{"formula": "MnFeB2", "sg": "P21/m", "case": "-0.5% biaxial strain in the (001) plane", "xc": "GGA-PBE", "density of states within about 0.2 eV of the Fermi level [states/eV per atom]": 0.449, "spin polarisation near the Fermi level [%]": -56.80, "largest spin moment on one atom [μB]": 1.831}
{"formula": "InCu2AuSn2", "sg": "I4mm", "xc": "GGA-PBEsol", "density of states within about 0.2 eV of the Fermi level [states/eV per atom]": 0.378}
{"formula": "Cu2PdSn", "sg": "P2_1/m", "case": "(001) in-plane biaxial strain of +1%, no out-of-plane cell relaxation", "xc": "GGA-PBEsol", "density of states within about 0.2 eV of the Fermi level [states/eV per atom]": 0.356, "energy relative to the unstrained cell [meV/atom]": 2.515, "mean in-plane stress, positive in tension [GPa]": 2.966}
{"formula": "Ag3CuNi2Sn2", "sg": "P-4m2", "case": "+0.8% biaxial strain parallel to (001)", "xc": "BLYP", "remark": "doubtful: it relaxed to a cell whose proportions differ from the given one's by over 8%", "density of states within about 0.2 eV of the Fermi level [states/eV per atom]": 0.542, "energy relative to the unstrained cell [meV/atom]": 0.081, "mean in-plane stress, positive in tension [GPa]": 0.134}
{"formula": "PbFe2SnO6", "sg": "P4/mmm", "case": "at 1.5 GPa", "xc": "GGA-PBE", "density of states within about 0.2 eV of the Fermi level [states/eV per atom]": 0.368, "spin polarisation near the Fermi level [%]": 4.15, "largest spin moment on one atom [μB]": 2.823}
{"formula": "L10 NiCu", "case": "+4.5% biaxial strain parallel to (100)", "xc": "r²SCAN", "remark": "doubtful", "density of states within about 0.2 eV of the Fermi level [states/eV per atom]": 1.057}
{"formula": "iron disilicide", "sg": "P4/mmm", "case": "uniaxially strained by -0.75% along [100]", "xc": "LAK", "density of states within about 0.2 eV of the Fermi level [states/eV per atom]": 0.308, "mean Fermi velocity [10⁵ m/s]": 2.768, "energy relative to the unstrained cell [meV/atom]": 0.864, "uniaxial stress, positive in tension [GPa]": -2.773}
{"formula": "ReRu3", "sg": "P6_3/mmc", "case": "(10-10) in-plane biaxial strain of +2.25%, no out-of-plane cell relaxation", "xc": "revPBE", "density of states within about 0.2 eV of the Fermi level [states/eV per atom]": 0.744}
{"formula": "Sr2TiNbO6", "sg": "P4/mmm", "case": "-0.8% biaxial strain in the (110) plane", "xc": "GGA-PBEsol", "density of states within about 0.2 eV of the Fermi level [states/eV per atom]": 0.205, "energy relative to the unstrained cell [meV/atom]": 2.230, "mean in-plane stress, positive in tension [GPa]": -3.348}
{"formula": "PtNiCu2", "sg": "R-3m", "xc": "GGA-PBE", "remark": "doubtful", "density of states within about 0.2 eV of the Fermi level [states/eV per atom]": 0.705}
{"formula": "Pt2Ir2GeSi3", "sg": "Pm", "xc": "GGA-PBE", "density of states within about 0.2 eV of the Fermi level [states/eV per atom]": 0.152}
{"formula": "Zr2NS", "sg": "P4/mmm", "xc": "GGA-PBE", "density of states within about 0.2 eV of the Fermi level [states/eV per atom]": 0.546, "mean Fermi velocity [10⁵ m/s]": 7.797}